First-principles data

Formula	Space group	Case	Functional	Remark	Result
monoclinic Mn2VPO7	Cm	substitutional iron on the manganese site, 1 in 8	r²SCAN	-	substitution energy 1.68 eV
perovskite RbCuF3	I4/mcm	-	PBEsol	without LO-TO splitting	highest zone-center phonon 462 cm-1